| compound | space group | method | lowest zone-center optical phonon frequency (negative if imaginary) [cm-1] |
|---|---|---|---|
| Ta2MoB4 | #71 | GGA-PBEsol | 154.2 |